Calculated properties

Compound; Symmetry; System; Functional; Remark; Magnetic moment [Bohr magnetons per atom]; experiment
MnFeAl2; P4/mmm; (110) surface, 6.1 Å film; DFT-PBEsol; -; 1.03; -
TiCrS4; P2/m; -; HSEsol; -; 0.38; -
MnP (manganese phosphide); Pnma; (100) slab, 7.7 Å film; DFT-PBEsol; -; 0.83; -
MnBi; P63/mmc; (10-10) surface, 14.9 Å film; DFT-PBE; -; 1.77; -
FeCoNi; I4mm; (100) surface, 3.7 Å film; DFT (r2SCAN); -; 1.88; -
Mo1 Rb4 Se4; P-43m; -; DFT-PBE; -; 0.22; -
EuTe (europium telluride); Fm-3m; (001) slab, 15.9 Å film; DFT-PBEsol; -; 3.49; -
Co (cobalt); Fm-3m; -; DFT (LDA); -; 1.58; saturation moment per atom = 1.7 μB (close-packed cubic)
As2 Ca1 Co2(101); I4/mmm; 7.4 Å film; DFT (LDA); -; 0.00; -
B20 manganese monosilicide(001); -; 8.9 Å film; DFT-PBE; -; 0.76; -
Co1 Cu1 Ni1(100); Imm2; 4.9 Å film; DFT-PBEsol; -; 0.82; -
LiMnAs; P4/nmm; (100) surface, 5.7 Å film; DFT (r2SCAN); not the ground state; 0.95; -
Co1 F4 Na1; Cmmm; -; PBEsol+U; -; 0.67; -
Fe; -; (001) film, about 10 Å thick; DFT-PBE; -; 2.54; -
Hf1 N3 Ti1 V1(010); Imm2; 6.5 Å film; optB88-vdW; doubtful; 0.00; -
Cl2 Cr1 O2 V1; Pmm2; sheet, 3 layers; rev-vdW-DF2; -; 0.83; -
PdNi; R-3m; (11-20) surface, 5.3 Å film; DFT-PBEsol; -; 0.57; -
B2 Fe1 Ni1; Amm2; -; DFT-PBE; -; 0.29; -
GdLi; Pm-3m; -; r²SCAN+D4; -; 4.32; -
Fe6 Ge3 Li1 Si1; R3m; -; DFT-PBEsol; -; 0.83; -
Fe1 Pt1; -; (110) film, about 8 Å thick; DFT (r2SCAN); -; 1.79; -
CrSBr (chromium sulfide bromide); Pmmn; sheet, 1 layer; HSE03; -; 1.00; -
NiAs-type chromium monotelluride(11-20); -; 6.1 Å film; DFT-PBE; -; 1.97; -
Co3NiGeSi3; Amm2; -; DFT-PBEsol; -; 0.14; -